{"compound": "Bi2Sb2Se3Te3", "space_group": "Cm", "system": "(010) surface, 6.3 Å film", "method": "PBE", "nearest-neighbor distance averaged over all atoms [Å]": 2.759, "geometric slab thickness excluding atomic radii [Å]": 6.569, "separation of the closest pair of atoms [Å]": 2.483}
{"compound": "Co2AgCu4", "space_group": "C2/m", "system": "(100) surface, 10.5 Å film", "method": "PBE", "nearest-neighbor distance averaged over all atoms [Å]": 2.473, "geometric slab thickness excluding atomic radii [Å]": 9.857, "separation of the closest pair of atoms [Å]": 2.266}
{"compound": "GaAl4Sb5", "space_group": "R3m", "system": "(11-20) surface, 4.4 Å film", "method": "PBEsol", "nearest-neighbor distance averaged over all atoms [Å]": 2.619, "geometric slab thickness excluding atomic radii [Å]": 2.781, "separation of the closest pair of atoms [Å]": 2.604}
{"compound": "TiGe₂(010)", "space_group": "Immm", "system": "7.0 Å film", "method": "PBEsol", "nearest-neighbor distance averaged over all atoms [Å]": 2.704, "geometric slab thickness excluding atomic radii [Å]": 5.403, "separation of the closest pair of atoms [Å]": 2.668}
{"compound": "In₃P₂Sb(112̄0)", "space_group": "P3m1", "system": "8.6 Å film", "method": "PBEsol", "nearest-neighbor distance averaged over all atoms [Å]": 2.574, "geometric slab thickness excluding atomic radii [Å]": 7.700, "separation of the closest pair of atoms [Å]": 2.512}
{"compound": "ordered SnS₁.₅Se₀.₅", "space_group": "Pm", "system": "two-dimensional structure, 3 layers", "method": "PBE+D3(BJ)", "nearest-neighbor distance averaged over all atoms [Å]": 2.608, "geometric thickness (center to center of the outermost atoms) [Å]": 14.94, "average layer spacing d_avg [Å]": 5.917}
{"compound": "ordered NiSe₀.₅Te₀.₅", "space_group": "P4mm", "system": "two-dimensional structure, 2 layers", "method": "PBE+D3(BJ)", "nearest-neighbor distance averaged over all atoms [Å]": 2.397, "geometric thickness (center to center of the outermost atoms) [Å]": 8.694, "average layer spacing d_avg [Å]": 5.437}
{"compound": "L21 NbRu₂Al(110)", "system": "4.3 Å film", "method": "PBEsol", "nearest-neighbor distance averaged over all atoms [Å]": 2.515, "geometric slab thickness excluding atomic radii [Å]": 2.285, "separation of the closest pair of atoms [Å]": 2.479}
{"compound": "ordered MoS₀.₅Se₁.₅", "space_group": "Pmn2₁", "system": "two-dimensional structure, 1 layer", "method": "PBE+D3(BJ)", "nearest-neighbor distance averaged over all atoms [Å]": 2.465, "geometric thickness (center to center of the outermost atoms) [Å]": 3.406, "lattice constant a [Å]": 3.249, "b [Å]": 5.624}
{"compound": "Nb₂Cr₂CN(110)", "space_group": "P4mm", "system": "4.3 Å film", "method": "r²SCAN", "nearest-neighbor distance averaged over all atoms [Å]": 2.055, "geometric slab thickness excluding atomic radii [Å]": 2.529, "separation of the closest pair of atoms [Å]": 1.996}
{"compound": "CoFe(010)", "space_group": "Cmmm", "system": "4.0 Å film", "method": "PBEsol", "nearest-neighbor distance averaged over all atoms [Å]": 2.364, "geometric slab thickness excluding atomic radii [Å]": 2.050, "separation of the closest pair of atoms [Å]": 2.306}
{"compound": "Ru2CoSn", "space_group": "Fm-3m", "system": "(110) surface, 4.3 Å film", "method": "PBEsol", "nearest-neighbor distance averaged over all atoms [Å]": 2.484, "geometric slab thickness excluding atomic radii [Å]": 3.040, "separation of the closest pair of atoms [Å]": 2.402}